| Formula | Space group | Functional | Bulk modulus [GPa] |
|---|---|---|---|
| GaAl4As2Bi3 | I-4m2 | PET-OMAD-S (machine-learned potential) | 49 |
| YClI2 | C2/m | PET-OMat-S+D3(BJ) (machine-learned potential) | 10 |
| Ru4Al3Si | Pmmm | PET-OMat-S (machine-learned potential) | 211 |
| Ta2W | I4/mmm | PET-OMAD-S (machine-learned potential) | 203 |
| PdPtAgS3 | C2/m | PBEsol | 74 |
| TaMoRuPt | Pmmm | PET-MAD-S 1.6 (machine-learned potential) | 252 |
| CuAlGaS3Br | Cm | PET-MAD-S 1.6 (machine-learned potential) | 46 |
| Ca2Pt3Cu | R-3m | PET-OMAD-S (machine-learned potential) | 122 |
| ZnScInSSe3 | P1 | PBEsol | 29 |
| CoAl5 | P4/mmm | MACE-MPA-0 (machine-learned potential) | 98 |
| BaIr2BP | I4mm | SevenNet-l3i5 (machine-learned potential) | 124 |
| NaCd2GaO4 | I-42m | MACE-MPA-0 (machine-learned potential) | 78 |
| Ca2MgSe3 | Immm | MACE-MPA-0 (machine-learned potential) | 51 |
| Sr2Pd2Au2SiGe3 | C2 | PBEsol | 89 |
| Zr2TiPd3Zn6 | Imm2 | PBEsol | 141 |
| Sr3ZnIn2 | P4/mmm | PBEsol | 30 |